Simulation summary

ISY, Cl-for-S substitution in a sheet, 1 in every 12 substituted by r²SCAN (remark: doubtful) -> electron work function 3.82 eV
Mo4SSe4Te3 in Cm, neutral Se vacancy (site 2 of 4), 24-atom cell by vdW-DF2 (remark: doubtful) -> total magnetization of the cell 0.118 μB, maximum local spin moment 0.061 μB
CaPtSi in P2₁/c, (0 1 0) surface plane, 11.5 Å thick film by PET-MAD-S 1.6 (machine-learned potential) -> surface formation energy 1.07 J m⁻²
W2NCl8 in P-1, Br substituting for Cl (site 4 of 4), 1 in 24 by HSE (remark: doubtful: it includes the strain energy of another functional's geometry) -> energy of substitution 0.39 eV
orthorhombic GeMgN₂ in Pna2₁, Si-for-N substitution (site 2 of 2), 1 in every 16 substituted by MS2 -> total magnetization of the cell 1 μB, maximum local spin moment 0.227 μB
HgCd2 in I4/mmm, (001) surface, 17.3 Å film by r²SCAN -> electron work function 3.77 eV
ScGaAl2N4 in Pm by optB88-vdW -> conduction-band effective mass 0.29 m_e
WCrB2 in I41md, (100) surface, 6.0 Å film by r²SCAN -> calculated VBM–CBM gap 0.00 eV
Ca₂Sb₃Sr₃ in P6₃/mcm, neutral Sr-on-Ca antisite, 32-site supercell, all Δμ = 0 relative to the elemental phases by HSE (remark: doubtful: it includes the strain energy of another functional's geometry) -> ΔE_f -0.07 eV
Ge₂NiY in Cmcm, (1 0 0) surface plane, 6.1 Å thick film by GGA-PBEsol -> electron work function 4.22 eV
Al₈Ir₂Ti in Immm, Pb-for-Al substitution (next to 7 Al, 3 Ir and 1 Ti), 4.17% Pb substitution by HSE (remark: doubtful: the average over energy may be far from the value at the Fermi level itself, and can even change the other way) -> D(E) averaged from about 0.4 eV below to about 0.4 eV above E_F 0.212 states/eV per atom
As₄Ga₂In₅P₃ in Cm by r2SCANh -> calculated width of the largest electronic gap close to E_F 0.756 eV, calculated HOMO-LUMO gap 0.756 eV